Simulation summary

## a-SiO2 (4.1 OH/nm²), O atom (in a molecule with no bond to the surface; bonded to C; accepting 2 H bonds from O) of intact adsorbed tBuCOOH, surface coverage 0.69 nm⁻²
r2SCAN ΔSCF on r2SCAN+rVV10 geometries results
remark: not checked against measurements; one small patch, and a learned potential made the glass; the surface is metastable, as it has a lower form
core-level O 1s binding-energy shift (relative to O bonded to C in gaseous tBuCOOH): 0.27 eV
initial-state part of the O 1s shift (relative to O bonded to C in gaseous tBuCOOH): 1.22 eV
final-state (screening) part of the O 1s shift (relative to O bonded to C in gaseous tBuCOOH): -0.95 eV